crystal	space group	system	theory	result
ScLaPt2Al2	P-3m1	at 12 GPa	rev-vdW-DF2	DOS near E_F (about ±0.2 eV) 0.568 states/eV per atom
In₂Si	I4/mcm	constrained to the In₂Al lattice	PBEsol	DOS near E_F (about ±0.2 eV) 0.414 states/eV per atom; direction-averaged ω_p 8.804 eV; bare in-plane plasma frequency ω_p,ab 8.386 eV; Drude plasma energy ħω_p along the c axis 9.587 eV; direction-averaged ρλ 7.955 10⁻¹⁶ Ω m²; bulk resistivity × MFP, basal plane 8.659 10⁻¹⁶ Ω m²
RhFeSi₂	P4/mmm	constrained to the FeCoSi₂ lattice	HSE06	DOS near E_F (about ±0.2 eV) 0.220 states/eV per atom; spin polarization near the Fermi level 45.62 %; highest spin moment of any atom 1.384 μ_B
Sc₃Te₂Se	P-3m1	-	LDA	DOS near E_F (about ±0.2 eV) 0.725 states/eV per atom; Hill shear modulus 40.47 GPa; E_VRH 104.1 GPa; elastic tensor component C11 133.3 GPa; elastic tensor component C12 41.84 GPa; elastic tensor component C13 67.32 GPa
B1 zinc(II) selenide	-	+1% isotropic strain within the (001) plane	HSE06	DOS near E_F (about ±0.2 eV) 0.158 states/eV per atom; mean Fermi speed 3.890 10⁵ m/s; strain energy E_s 1.572 meV/atom; mean in-plane normal stress in the tension-positive convention 1.293 GPa
CdScLaMg	F-43m	uniaxially strained by +2% along [100]	HSE06	DOS near E_F (about ±0.2 eV) 0.849 states/eV per atom; mean Fermi speed 3.043 10⁵ m/s; strain energy E_s 2.386 meV/atom; σ_uniaxial (tensile > 0) 1.434 GPa
TiVAlN	P-6m2	-	PBEsol	DOS near E_F (about ±0.2 eV) 0.637 states/eV per atom; Hill shear modulus 128.5 GPa; E_VRH 310.5 GPa; elastic tensor component C11 333.3 GPa; elastic tensor component C12 85.22 GPa; elastic tensor component C13 105.3 GPa
InZrY₂O	P4/mmm	-	mBEEF	DOS near E_F (about ±0.2 eV) 0.593 states/eV per atom
BeSr₂As₂	Cmc2₁	-	r2SCAN	DOS near E_F (about ±0.2 eV) 0.041 states/eV per atom
LaIrSb	I41md	-	PBEsol	DOS near E_F (about ±0.2 eV) 0.474 states/eV per atom; Hill shear modulus 32.81 GPa; E_VRH 89.58 GPa; elastic tensor component C11 141.3 GPa; elastic tensor component C12 85.80 GPa; elastic tensor component C13 92.69 GPa
NbCaBa₂O₆	C2/m	-	HSE06	DOS near E_F (about ±0.2 eV) 0.720 states/eV per atom
Bi2Te3-type diindium tritelluride	-	-	HSE06+D3(BJ)	DOS near E_F (about ±0.2 eV) 0.162 states/eV per atom
SnCuPtZr	F-43m	-	PBEsol	DOS near E_F (about ±0.2 eV) 0.402 states/eV per atom; mean Fermi speed 5.669 10⁵ m/s; Hill shear modulus 30.78 GPa; E_VRH 86.70 GPa; elastic tensor component C11 172.4 GPa; elastic tensor component C12 150.8 GPa
1T-palladium diselenide	-	uniaxially strained by -1% along [0001]	OFR2	DOS near E_F (about ±0.2 eV) 0.402 states/eV per atom; mean Fermi speed 5.395 10⁵ m/s; strain energy E_s 0.412 meV/atom; σ_uniaxial (tensile > 0) -0.493 GPa
Al₃PdZr₂	R-3m	uniaxially strained by +3% along [1-100]	HSE06	DOS near E_F (about ±0.2 eV) 0.579 states/eV per atom; strain energy E_s 9.993 meV/atom; σ_uniaxial (tensile > 0) 6.126 GPa
In₂CuAg₃	Pm	-	HSE06	DOS near E_F (about ±0.2 eV) 0.228 states/eV per atom